Calculated properties

Crystal & System & Functional & Remark & Ionization energy of occupied level 1, counted from the highest, degenerate levels grouped [eV] & Ionization energy of occupied level 2, counted from the highest, degenerate levels grouped [eV] & Ionization energy of occupied level 3, counted from the highest, degenerate levels grouped [eV] & Ionization energy of occupied level 4, counted from the highest, degenerate levels grouped [eV] & Ionization energy of occupied level 5, counted from the highest, degenerate levels grouped [eV] & Ionization energy of occupied level 6, counted from the highest, degenerate levels grouped [eV] \\
\hline
gaseous PdH & name: palladium monohydride & G0W0@ωB97X-D3(BJ)//ωB97X-D3(BJ) & not checked against measurements & 8.3 & 9.3 & 9.9 & 10.2 & 11.6 & 12.6 \\